Calculations on Mg on Si's site next to Ti on Si's site in 4H-SiC (P63mc) (4H polytype, charge -1, spin 1/2, on the quasi-cubic site of Si and the quasi-cubic site of Si, about C1 symmetry, nucleus: Ti with 4 C at 1.92 to 2.03 Å, part of the defect, 4.97 Å from the atom with the most spin) with DD-PBE0 on HSE06 geometries yield a site spin magnetisation (Voronoi-cell integration) of 0.039 electrons.

Calculations on the point defect Pt_i in HfSiO4 (I41/amd, no. 141) with G₀W₀@r²SCAN + r²SCAN relaxation energies (remark: a lower state may be missing; spin-orbit coupling matters here, and is left out; less sure for a partly filled d or f shell; a charge may not be stable; the host's gap may be too narrow; not converged with the cell's size; not checked against measurements) yield a (2+/+) CTL above the VBM of 3.09 eV and a (+/0) CTL above the VBM of 3.25 eV.

Calculations on an O atom (bonded to 3 Ga; 3.74 Å from the defect) at an O vacancy holding two H (charge +2; as one H on metal and a hydroxyl; the missing O was bonded to 1 In and 2 Ga; nearest metals Ga at 1.8 Å, Ga at 1.9 Å, In at 2.5 Å, Ga at 3.2 Å and Ga at 3.6 Å) in amorphous In-Ga oxide (In:Ga = 1:5) with HSE06 on r²SCAN geometries (remark: such values missed their lab check; a learned potential made the glass) yield a NQCC C_Q for ¹⁷O of 5.83 MHz.

With r²SCAN+rVV10, we obtain for the reaction O-H* + O-Zr(C5H5)(NMe2)2* → (O)2Zr(C5H5)(NMe2)* + HNMe2 (later ligand exchange; following O-H* + ZrCp(NMe2)3 → O-Zr(C5H5)(NMe2)2* + HNMe2; the grafted Zr is bonded to two O and one OH of the surface) on hydroxylated monoclinic HfO2(001), with 7.6 bridging OH per nm² (1.06 nm² cell) a change in outward dipole moment per cell from the pre-reaction to the post-reaction surface (any gaseous product removed) of -0.07 e Å.

With LAK on r²SCAN geometries, we obtain for an In atom (bonded to 6 O; to 7 O without the defect; 2.38 Å from the defect) at an O vacancy (charge +2; the missing O was bonded to 2 In and 2 Ga; nearest metals Ga at 2.3 Å, In at 2.4 Å, Ga at 2.4 Å, In at 2.4 Å and Ga at 3.3 Å) in amorphous In-Ga-O with In:Ga = 1:2 (remark: such values missed their lab check, which had only other elements; a learned potential made the glass) a C_Q (e²qQ/h) of ¹¹⁵In of 124 MHz.

With DFT (r2SCAN), we obtain for an In atom (bonded to 5 O; 2.43 Å from the defect) at interstitial H (charge -1; as a hydroxyl; nearest metals In at 2.4 Å, In at 2.7 Å, In at 2.7 Å, In at 3.0 Å and Ga at 3.2 Å) in amorphous mixed oxide of indium, gallium and zinc in the atomic proportions 3:1:1 (remark: not checked against measurements; a learned potential made the glass; the structure isn't a minimum in HSE06; it may ionize in a larger cell; metals trap two of the electrons, and in HSE06 such forms are almost never as stable as charge +1; without the cell's charged background, about 0.2 eV higher per unit of positive charge; with the core hole its sign may differ) an initial-state ΔBE(In 1s) vs. the In mean in the defect-free film of 0.23 eV and an initial-state contribution to the In 1s binding energy shift, referenced to the same atom with no defect present of 0.26 eV.

With DFT (r2SCAN), we obtain for a C adatom with one dangling bond and three Si back-bonds, positioned over a second-layer C, near the 4H-SiC/nitrided SiO2 interface on the polar faces (0.5 Å into the amorphous SiO2 from interface 1, the Si face, (0001), of 4H-SiC against nitrided SiO2, total charge 0, reaction: C-H → bare C + H in a nearby bond) (remark: one path at one site in one model; more than one step, with one saddle converged; a lower spin state wasn't relaxed; the same calculation in HSE06 missed its lab check) an Ea (forward) of 5.02 eV.

Calculations on a C atom (bonded to 3 H and C; one of 4 alike) of intact adsorbed Hf(NEtMe)4 on clean β-Si3N4(0001) slab (surface concentration Γ = 0.67 nm⁻²) with PBEsol ΔSCF on r²SCAN+rVV10 geometries (remark: its lab check passed, but had no case like this; the surface is metastable, as it has a lower form; partly dissociated, with a bond stretched by over 18%) yield a C 1s BE (vs. E_vac of the adsorbate-free surface, one-point calibration to experiment) of 290.44 eV.

Calculations on gaseous Sn(hmds)(OH) (name: (bis(trimethylsilyl)amido)(hydroxo)tin) with ωB97X-D3(BJ) yield a Sn–N distance of 2.031 angstrom, a Sn–O distance of 1.996 angstrom and a bond angle ∠(N–Sn–O) of 95 °.

Calculations on the reaction AlMe3 → AlMe2* + Me* (dissociative adsorption) on clean, OH-free siloxane surface of α-quartz SiO2(0001) (in-plane supercell area of 1.44 nm²) with HSE06-D3(BJ)//r²SCAN+rVV10 with a ωB97M-V cluster correction (remark: r2SCAN+rVV10 missed its lab check on barriers; another bond may react more easily; may be largely strain) yield an Ea (reverse) of 0.04 eV.

With DFT (PBEsol), we obtain for polar orthorhombic ZrO2 (space group 29) with cation-site Be at 3.12% and compensating O vacancies on 1.56% of the O sublattice ((111) thin film, in-plane biaxial strain 0%, one Zr31BeO63 quasirandom supercell, homogeneous ferroelectric switching along the Pbcm path in which O²⁻ penetrates the cation planes) (remark: not checked against measurements) an energy barrier for polarization reversal of 143.2 meV per formula unit, a ΔE between final and initial polarization states, E_final − E_initial, with dopants kept on their original sites of 11.3 meV per formula unit and a switched charge density along c divided by two (Ps) of 70.5 μC/cm².

With DD-PBE0 on HSE06 geometries, we obtain for Va_La–Hf_La in hexagonal La2O3 (P-3m1, no. 164) (charge -3, spin 1/2, about C1 symmetry, nucleus: La with 7 O at 2.32 to 2.76 Å, 3.86 Å from the atom with the most spin) (remark: not fully relaxed; probably depends on the cell's size; the isotropic part lacks core polarization) a ¹³⁹La Fermi contact hyperfine coupling of 21.4 MHz and a ¹³⁹La dipolar hyperfine term A_dip (A∥ = A_iso + 2A_dip) of -0.39 MHz.

With ωB97M-V//r²SCAN+rVV10, we obtain for RuCp2 adsorbed on hydroxylated α-Al2O3(1-102), with 4.1 terminal OH and 4.1 bridging OH per nm² (0.82 intact molecules per nm²) (remark: not checked against measurements) an Ead (negative values indicate attraction to the surface) of -0.84 eV.

With ωB97M-V//r²SCAN+rVV10, we obtain for the ligand transfer F* + Hhfac → hfac* + HF, which hands hfac to a top Hf atom (originally bonded to 6 F) on HfF4 (-111) (surface area of 1.78 nm² per cell) (remark: not checked against measurements) an energy of the lowest-energy bound state located relative to the separated reactants of -1.60 eV and a reaction energy from the most stable bound state found to the separated products of 0.94 eV.

Calculations on Na_i–Au_Si in diamond cubic Si (Fd-3m, no. 227) (charge +1, spin 1/2, about Cs symmetry, nucleus: Si with 3 Si at 2.33 to 2.36 Å and 1 Au at 2.42 Å, with the most spin, mean of 2 alike) with hybrid DFT (HSE06) (remark: the ground state is unsure) yield a site spin magnetisation (Voronoi-cell integration) of 0.183 electrons, a s-orbital spin population in the atom's PAW sphere of 0.008 electrons, a p-projected spin magnetization within the atom's PAW sphere of 0.071 electrons and a d-orbital spin population in the atom's PAW sphere of 0.002 electrons.

Calculations on single S atom + free-standing monolayer h-BN with a 6-atom, one-ring pore and 6 rim atoms each terminated by one H with RPBE-D3(0) on r²SCAN+rVV10 geometries (remark: r2SCAN+rVV10 missed the one such barrier measured; bonds of the sheet break open; the atom probably desorbs more easily than it passes; partly strain, at r2SCAN+rVV10's lattice constant) yield an energy barrier from its landing spot through the sheet to the opposite side of 1.78 eV.

With LC-ωPBE-D3(BJ)/SMD//B3LYP-D4, we obtain for the reaction in water of the HF2⁻ anion with the silicon nitride model compound SiF3-NHSiH3 to break the Si–N bond (1 additional explicit water molecule(s), etchant 1 mol/L, associative pathway) (remark: this method missed its lab check; with so few waters the separated reactants lie too high, so the etchant seems too reactive) a G(reactant complex) − G(separated reactants) at 25 °C of 23.3 kJ/mol, a ΔG(INT1, adduct) at 25 °C relative to separated reactants of -19.5 kJ/mol, a free energy of the second transition state (Si-O bond formation with 2 hydrogen transfers) with respect to the isolated reactants at 25 °C of 11.0 kJ/mol, a ΔG of the second intermediate vs. separated reactants (adduct, 25 °C) of -49.8 kJ/mol, a ΔG‡ for Si-N bond cleavage via TS3 measured from the separated reactants at 25 °C of -20.6 kJ/mol and a relative free energy of the product complex (PC) at 25 °C, with the sum of the isolated reactants set to zero of -58.0 kJ/mol.

With harmonic transition-state theory on r²SCAN+rVV10//rev-vdW-DF2, we obtain for the reaction RuCl2(CO)3* → RuCl2(CO)2* + CO* on Ru/Si-terminated CsCl-type RuSi(110) precovered with 6.2 CH3 per nm² (in-plane cell area 0.97 nm²) (remark: the same calculation in rev-vdW-DF2 missed its lab check on clean surfaces' barriers; the surface itself rearranges; the layer rearranges into a higher form than its reference, and a lower one may exist; an adsorbed state may be short-lived; may be too fast, as any rise to the separated fragments isn't counted) a log10 kf(200 °C) in s⁻¹ of 9.7, a log10 kf(300 °C) in s⁻¹ of 10.2 and a log10 kf(400 °C) in s⁻¹ of 10.6.

With binary-encounter-Bethe (BEB) theory on G0W0 levels//ωB97X-D3(BJ), we obtain for gaseous OsO3 (name: osmium trioxide) (remark: not checked against measurements) a total ionization cross section at an incident electron energy of 12 eV of 0.0588 Å², a total ionization cross section at an incident electron energy of 15 eV of 0.595 Å², a total ionization cross section at an incident electron energy of 20 eV of 2.30 Å², a total ionization cross section at an incident electron energy of 30 eV of 5.04 Å², a total ionization cross section at an incident electron energy of 50 eV of 7.70 Å² and a total ionization cross section at an incident electron energy of 70 eV of 8.60 Å².

Calculations on a ferroelectric Pca2_1 ZrO2(001) film sandwiched between Mo(110) electrodes under short-circuit conditions (8 cation planes thick, electrodes of bcc molybdenum strained to match the film, sharp single-domain model, polarization counted from cubic fluorite, 1/2 O removed and 1/2 F added for every outermost cation at the top interface, polarized toward the top interface) with PBEsol on r²SCAN+rVV10 geometries (remark: the same calculation in HSE06 missed its lab check) yield an electron Schottky barrier height with polarization pointing away from the interface of 1.22 eV, a φBn at the interface where P points from the film into the electrode of 1.37 eV, a Φp (P pointing away from the interface) of 2.62 eV and an EF − EV at the interface that the polarisation points towards of 2.47 eV.

With DFT (PBEsol), we obtain for P substituting for W at a ⟨100⟩ edge dislocation in W (Im-3m, no. 229) (Burgers vector b = ⟨100⟩, ξ = ⟨011⟩, glide on (011), linear defect density of 1 per 8.9 Å) (remark: the same calculation in r2SCAN missed its lab check) a defect–dislocation binding energy, positive for attraction of 3.18 eV.

Calculations on an O atom (bonded to 1 In and 3 Zn at 1.98 to 2.20 Å) (the higher in coupling of 2 such) in amorphous In-Zn oxide (In:Zn = 1:3) (defect-free, quenched sample 7) with DFT (r2SCAN) (remark: such values missed their lab check; a learned potential made the glass) yield a NQCC C_Q for ¹⁷O of 3.52 MHz and an EFG asymmetry parameter η of 0.74.

With LAK on r²SCAN geometries, we obtain for a Zn atom (bonded to 5 O; to 4 O without the defect; 2.41 Å from the defect) at interstitial H (charge -1; as a hydroxyl; nearest metals Zn at 2.4 Å, Zn at 2.4 Å, Zn at 2.7 Å, Zn at 2.7 Å and Zn at 3.0 Å) in amorphous In-Zn-O with In:Zn = 1:5 (remark: such values missed their lab check; a learned potential made the glass; it may ionize in a larger cell; metals trap two of the electrons, and in HSE06 such forms are almost never as stable as charge +1; includes a lasting rearrangement of the glass) a ⁶⁷Zn quadrupole coupling C_Q (eQV_zz/h) of -7.5 MHz.

Calculations on a surface O atom (bonded to Ge, and to Hf of the adsorbate; 0.1 Å above the adsorbate-free surface's top heavy atom) beside reacted HfCp(NMe2)3 (turned into C11H24HfN3 (with H from the slab, on O)) on Ge(100)-(2×1) with one OH and one H coadsorbed on each dimer in a non-alternating arrangement along the row (surface concentration Γ = 0.78 nm⁻²) with r²SCAN+rVV10 (remark: other products may be lower) yield a bond distance R(O–Ge) of 1.76 angstrom and an O–Hf bond length to the adsorbate of 1.97 angstrom.

Calculations on the etch step *Ga + *PH2 + HF(g) → *Ga-F + PH3(g) (HF turning PH2 into PH3; once the site has reacted with 2 HF) on adsorbate-free GaP(110) (simulation cell of 1.25 nm²) with rev-vdW-DF2//r²SCAN+rVV10 (remark: not checked against measurements) yield an adsorption energy E_ads before reaction (negative = exothermic) of -0.60 eV, a ΔE (separated reactants → separated products) of 0.36 eV, a rxn energy (sep. reactants → sep. products, best site found) of 0.14 eV and a final-state energy relative to the separated reactants (products still adsorbed) of -0.56 eV.

Calculations on WBr3F2 + HF → WBr2F3 + HBr (gas-phase protonolysis) with r²SCAN-D4//ωB97X-D3(BJ) (remark: the same calculation in ωB97M-V missed its lab check on activation energies; the saddle lies below the separated products; strong spin-orbit coupling is left out) yield an activation enthalpy at 298 K relative to the separated reactants on the doublet surface of -32.3 kJ/mol.

Calculations on an extra Rh atom in amorphous Nb2O5 (Fermi level at mid-gap) with PBEsol on r²SCAN geometries (remark: not checked against measurements; a learned potential made the glass) yield a lowest-energy charge state of 3 e.

With DFT (PBEsol), we obtain for rutile TiO2 with 2 Y_Ti and 1 V_O per 8-f.u. cell (pseudomorphic (110) film on MoO2, lowest-energy arrangement identified, space group C2, parent rutile axes, a ≤ b) (remark: not checked against measurements; the rutile cell is partly reconstructed; an anion lies between two sites, so this means little; functionals give different space groups; for one orientation of the dopants; the film keeps a shear from its dopants' order; undoped rutile TiO2 comes out much too soft; includes local shifts around the defects) an ionic polarisation using formal charges of 9.5 μC/cm².

With hybrid DFT (HSE06), we obtain for a Si dangling bond (backed by three Si, a centre of the Pb family) with P in place of the Si near the interface of (001) silicon with a Si2N2O overlayer (in the silicon, 0.9 Å away from interface 1) (remark: one site in one model; not checked against measurements) a passivation reaction energy (negative if exothermic) exchanging atoms with black P and Si (Fermi level at mid-gap of Si) of -1.02 eV.

With DFT (PBEsol), we obtain for polar o-Hf0.5Zr0.5O2 co-doped on the cation sublattice with Ca (6.25%) and Ta (12.5%) (0 GPa, one Hf13Zr13Ta4Ca2O64 quasirandom supercell, spatially uniform +P to −P switching, cross-plane oxygen motion through Pbcm) (remark: the same calculation in r2SCAN+rVV10 missed its lab check; real films switch at far lower fields) an intrinsic coercive field from the maximum slope of the switching path, forward of 17.8 MV/cm and an intrinsic coercive field from the maximum slope of the switching path, backward of 21.2 MV/cm.

Calculations on SiH2IOCH3 + CH3OH → SiH2(OCH3)2 + HI (gas-phase protonolysis) with transition-state theory with Eckart tunneling on ωB97M-V//ωB97X-D3(BJ) (remark: this method missed its lab check on rates) yield a log₁₀ reaction probability per collision (100 °C, high-pressure limit) of -11.1, a log₁₀ reaction probability per collision (200 °C, high-pressure limit) of -10.0, a log₁₀ reaction probability per collision (300 °C, high-pressure limit) of -9.2 and a log₁₀ reaction probability per collision (400 °C, high-pressure limit) of -8.7.

With DFT (r2SCAN), we obtain for the point defect Re_Mg in rock-salt MgO (most stable geometry for each charge state) (remark: not checked against measurements) an Ω_rel for q = +1 with EF at the valence-band maximum of 3.9 Å³ and a relaxation volume of the defect with charge +1, electron chemical potential at the CBM of 13.7 Å³.